Simulation summary

1. surface reaction Rh(acac)3(ads) → Rh(acac)2(ads) + acac(ads) on Rh(111) at an initial B coverage of 23.5 nm⁻², 1.57 nm² cell, acac: acetylacetonate: rev-vdW-DF2 (remark: this method missed its lab check on clean surfaces' barriers; the layer has a lower arrangement that the search missed; the surface itself rearranges; the search may have missed a lower arrangement of the layer; DFT didn't follow the whole path) apparent activation energy relative to the gas-phase reactant -0.64 eV
2. hydroxylated anatase TiO<sub>2</sub>(001) at a terminal OH coverage of 4.7 nm⁻², C atom (in C10H31N5Ta; bonded to 3 H and N; one of 10 alike) of reacted Ta(NMe2)5 (turned into C10H31N5Ta (with H from the slab, on O)), coverage 0.78 per nm²: r2SCAN ΔSCF on r2SCAN+rVV10 geometries (remark: not checked against measurements; the real surface's full reconstruction is left out; other products may be lower) C 1s core-level shift vs. C bonded to 3 H and N in gas-phase Ta(NMe2)5 -0.01 eV, initial-state part of the C 1s shift (relative to C bonded to 3 H and N in gaseous Ta(NMe2)5) 0.80 eV, final-state (screening) part of the C 1s shift (relative to C bonded to 3 H and N in gaseous Ta(NMe2)5) -0.81 eV
3. a single Pt adatom on Ta(110) under 3% of biaxial tension: r2SCAN+rVV10 (remark: the program warned about an electronic state) shortest interatomic distance to Ta at the equilibrium adsorption site (lowest in energy) 2.54 Å, z<sub>ad</sub> − z<sub>top</sub>(clean) at the lowest-energy site 1.78 Å, QTAIM (Bader) charge at the minimum-energy site -1.10 e, abs(μ<sub>spin</sub>) on the adatom (Hirshfeld, lowest site) 0.00 μB
4. Si<sub>2</sub>CN<sub>4</sub> (Aea2), Rh incorporated on the Si sublattice: DD-RSH-CAM (remark: less sure for a partly filled d or f shell; the carriers may be the host's own; a charge may not be stable) trap level E<sub>t</sub> − E<sub>v</sub> (+/3+) 0.61 eV, trap depth E<sub>c</sub> − E<sub>t</sub> (+/3+) 6.85 eV, trap level E<sub>t</sub> − E<sub>v</sub> (3−/2−) 6.26 eV, trap depth E<sub>c</sub> − E<sub>t</sub> (3−/2−) 1.19 eV, trap level E<sub>t</sub> − E<sub>v</sub> (4−/3−) 6.88 eV, trap depth E<sub>c</sub> − E<sub>t</sub> (4−/3−) 0.58 eV
5. ordered Hf<sub>0.5</sub>Zr<sub>0.5</sub>O<sub>2</sub> (Pc), complex of La incorporated on the Zr sublattice and an O vacancy, on the O site with 1 Hf + 2 Zr neighbours at a mean 2.11 Å, net spin 1 μB at charge -2 and 0 μB at charge -3: DD-r2SCAN (remark: one charge is never the lowest (negative U); the host also self-traps holes; such values missed their lab check) photoluminescence linewidth at 0 K for recombination of a valence-band hole with the defect in charge state -3 0.46 eV
6. amorphous indium-zinc oxide (1:5 In:Zn), O atom (bonded to 3 Zn; to 4 Zn without the defect; 3.20 Å from the defect) at an O vacancy holding one H (charge +1; as H on metal; the missing O was bonded to 4 Zn; nearest metals Zn at 1.9 Å, Zn at 2.0 Å, Zn at 2.1 Å, Zn at 2.1 Å and Zn at 3.5 Å): HSE06 on r2SCAN geometries (remark: such values missed their lab check; a learned potential made the glass) electric quadrupole coupling constant C_Q of the O-17 nucleus 4.69 MHz
7. interstitial Ag in a-C:H (36 at.% H), charge +1, Fermi level at mid-gap, mean over cells' lowest sites: HSE06 on r2SCAN geometries (remark: not checked against measurements; the glass is a bond-switching model) solution energy referenced to the isolated Ag atom -0.03 eV
8. Si, complex of a substitutional S impurity and a substitutional Sn impurity, charge +1, spin 1/2, about C3v symmetry, nucleus: Si with 4 Si at 2.36 Å, 5.86 Å from the atom with the most spin, mean of 6 alike: PBEsol on HSE06 geometries (remark: probably depends on the cell's size; the isotropic part lacks core polarization) isotropic hyperfine interaction with the ²⁹Si nucleus -16.4 MHz, anisotropic part b of the silicon-29 hyperfine interaction (where A∥ = a + 2b) -0.41 MHz
9. monoclinic ZrO<sub>2</sub>, complex of Cl incorporated on the O sublattice and a Zr vacancy, charge -1, on the O site with 3 Zr at 2.05 to 2.16 Å: DFT-r2SCAN (remark: such values missed their lab check, which had only other elements) defect-induced change in the 3d binding energy of one zirconium atom 2.7 Å from the center of the defect (initial-state model, relative to the perfect crystal) -0.23 eV, defect-induced change in the 3d binding energy of one zirconium atom 3.2 Å from the center of the defect (initial-state model, relative to the perfect crystal) 0.13 eV, defect-induced change in the 3d binding energy of one zirconium atom 4.0 Å from the center of the defect (initial-state model, relative to the perfect crystal) -0.51 eV
10. AlN, complex of Ca incorporated on the Al sublattice and Mg incorporated on the Al sublattice, charge -1, spin 1/2, about Cs symmetry, nucleus: Al with 4 N at 1.89 Å, 4.15 Å from the atom with the most spin, mean of 2 alike: DFT-HSE06 ²⁷Al quadrupolar coupling constant 0.92 MHz, asymmetry parameter of the electric-field-gradient (EFG) tensor 0.20, spin density integrated over the atom's Voronoi cell 0.000 electrons
11. amorphous In-Ga-Zn oxide (In:Ga:Zn = 2:1:1), O atom (bonded to 3 In and 1 Ga; 3.12 Å from the defect) at two interstitial H from a split H2 (charge 0; as one H on metal and a hydroxyl; the metals nearest to either H are In at 1.7 Å, Zn at 2.5 Å, Ga at 2.6 Å, In at 2.6 Å and Ga at 3.0 Å): HSE06 on r2SCAN geometries (remark: such values missed their lab check; a learned potential made the glass; the structure isn't a minimum in HSE06) electric quadrupole coupling constant C_Q of the O-17 nucleus 3.18 MHz
12. amorphous indium-zinc oxide (5:1 In:Zn), O atom (bonded to 3 In and 1 Zn at 2.09 to 2.21 Å), defect-free, quenched sample 6: DFT-r2SCAN (remark: such values missed their lab check; a learned potential made the glass) electric quadrupole coupling constant C_Q of the O-17 nucleus -1.77 MHz, EFG tensor asymmetry 0.67
13. gaseous TeCl(NEtMe), name: chloro(ethylmethylamido)tellurium: binary-encounter-Bethe (BEB) theory on G0W0 levels//ωB97X-D3(BJ) (remark: not checked against measurements) electron energy E<sub>max</sub> at peak ionization cross section 66 eV
14. GaN(0001) with 75% of a monolayer of Cl, counted per top Ga atom, one impact of a neutral 35 eV Ar atom, incident along the normal, aimed at a point 0.1 Å from the middle of the widest gap between the top atoms, on a line that passes 0.89 Å from Ga 0.1 Å below the top and 0.96 Å from N 0.7 Å below the top, slab at 0 K, at the moment of the greatest force on the projectile: r2SCAN+rVV10 on r2SCAN geometries (remark: not checked against measurements; one trajectory, not a mean) P.E. w.r.t. the resting slab and a non-interacting projectile 15.96 eV
15. rutile GeO<sub>2</sub> (P42/mnm) with Nb at 4.17% of the Ge positions and a dopant density of 1.5 × 10²¹ /cm³, periodic array of neutral dopants, at the undoped r2SCAN lattice, no spin-orbit coupling: LAK on r2SCAN geometries (remark: not checked against measurements) calculated average energy of the spin-majority Nb d gap state, referenced to the valence-band maximum 2.37 eV, calculated E<sub>min</sub>(Nb d, majority spin, gap) − E<sub>VBM</sub> 2.37 eV, calculated majority-spin Nb d gap-level top, E − E<sub>VBM</sub> 2.38 eV, occupation of the Nb d level in the gap, majority spin 100 %, share on Nb of the majority-spin Nb d level in the gap 81 %
16. reaction TaH3Cp2(g) + Si2Cl6(g) + 19/6 H2(g) → TaSi2(s) + 10/3 CH3CCH(g) + 6 HCl(g): r2SCAN+rVV10//rev-vdW-DF2 (remark: this method missed its lab check, putting depositions too far uphill) electronic reaction energy ΔE<sub>r</sub> 8.67 eV, Δ<sub>r</sub>G at 200 °C, p<sub>i</sub> = 1 bar for every gas 5.09 eV, Δ<sub>r</sub>G at 300 °C, p<sub>i</sub> = 1 bar for every gas 4.35 eV, Δ<sub>r</sub>G at 400 °C, p<sub>i</sub> = 1 bar for every gas 3.62 eV